Calculated properties

[PBEsol ΔSCF on r²SCAN+rVV10 geometries] clean (-111)-oriented monoclinic ZrO2 surface, surface Zr atom (bonded to 6 O, and to I of the adsorbate; 1.4 Å below the adsorbate-free surface's top heavy atom; one of 4 alike) beside intact adsorbed HfI4, surface concentration Γ = 0.75 nm⁻² (remark: its lab check passed, but had no case like this; less sure for a transition metal in a compound): zirconium 3d5/2 core-electron binding energy shift (ΔCEBE) from the same level in the substrate = -0.22 eV